Ti3VPdSi3 (Pm), neutral Pd vacancy, 32-atom cell, from the pure elements
functional: r2SCAN+SOC
E_f: 1.74 eV

CsRbAuP (Ama2), neutral Cs interstitial, 32-atom cell, from the pure elements
functional: HSE06
remark: doubtful: it includes the strain energy of another functional's geometry
E_f: 2.56 eV

CaYAgCu (F-43m, cubic), neutral Ca vacancy, 32-atom supercell, elemental reference states
functional: PET-OMat-S (machine-learned potential)
E_f: 2.00 eV

YbOs2 (P63/mmc, hexagonal), neutral Os vacancy (12-fold site), in the ytterbium-rich limit, using a cell of 36 atoms
functional: MS-PBEl
remark: doubtful: it includes the strain energy of another functional's geometry
E_f: 1.99 eV